Formula & Symmetry & Case & Method & Result \\
\hline
InGeS & P3m1 & - & TASK & TASK-calculated energy separation between the lowest direct gap and the fundamental gap 0.09 eV \\
Y2Rh3Cu & R-3m & gap: HSE06 & Meep, on r2SCAN & mask-induced best-focus difference between two pitches 11.8 nm; image contrast of the mask's dense lines 92.5 % \\